Calculated properties

SnMg3Pb2S6 (P3m1); r2SCAN; formation enthalpy -1.08 eV atom⁻¹
Sn6H12N3OP (R3m); r2SCAN+D3(BJ); formation enthalpy 0.18 eV atom⁻¹
Ge2SeTe (Pmn21); rev-vdW-DF2; formation enthalpy -0.14 eV atom⁻¹
ZnPd3Sc4 (P4/mmm); PBEsol; formation enthalpy -0.77 eV atom⁻¹
AlAgSe2 (Pna21); PBEsol; formation enthalpy -0.57 eV atom⁻¹
Hg3Mg3Se2Te4 (P3m1); MACE-MPA-0 (machine-learned potential); formation enthalpy -0.62 eV atom⁻¹
Bi2Sn2InAlBa4 (Pm); WC (remark: doubtful: it includes the strain energy of another functional's geometry); formation enthalpy -0.67 eV atom⁻¹
B7N5P2 (R3m); PET-OMat-S (machine-learned potential); formation enthalpy -0.61 eV atom⁻¹
InAg2O4 (I41/a); MACE-MPA-0 (machine-learned potential); formation enthalpy -0.70 eV atom⁻¹
MoFeBa2O6 (P4/mmm); r2SCAN (remark: doubtful); formation enthalpy -2.59 eV atom⁻¹
AlBiO3 (Pcca); SevenNet-l3i5 (machine-learned potential); formation enthalpy -2.09 eV atom⁻¹
Cu2Ge (Fm-3m); HSE06 (remark: doubtful: it includes the strain energy of another functional's geometry); formation enthalpy 0.17 eV atom⁻¹
RuCoTa (P63/mmc); PBEsol; formation enthalpy -0.30 eV atom⁻¹
Ge2Ga2S5 (P-3m1); HSE06 (remark: doubtful: it includes the strain energy of another functional's geometry); formation enthalpy -0.36 eV atom⁻¹
C6H5FN2 (P-1); r2SCAN+D3(BJ); formation enthalpy -0.20 eV atom⁻¹
CdRh3La2 (R-3m); r2SCAN+D3(BJ)-ATM; formation enthalpy -0.62 eV atom⁻¹
Ga5NPAs3 (Imm2); HSE06; formation enthalpy -0.32 eV atom⁻¹
K3LuMn2O7 (P63/mmc); PBE+U; formation enthalpy -2.21 eV atom⁻¹
AlSnFe (I4mm); PBEsol; formation enthalpy -0.02 eV atom⁻¹
La4AsTe3 (Cmmm); r2SCAN; formation enthalpy -1.88 eV atom⁻¹
ZnGaInO4 (R3m); RPA@r2SCAN; formation enthalpy -1.94 eV atom⁻¹
In4PAsSb2 (Aem2); vdW-DF2 (remark: doubtful: it includes the strain energy of another functional's geometry); formation enthalpy -0.09 eV atom⁻¹
Pb2AcNaS4 (Cmme); BEEF-vdW (remark: doubtful: it includes the strain energy of another functional's geometry); formation enthalpy -1.27 eV atom⁻¹
Al8P7As (Fmm2); PBEsol+D3 (remark: doubtful: it includes the strain energy of another functional's geometry); formation enthalpy -0.55 eV atom⁻¹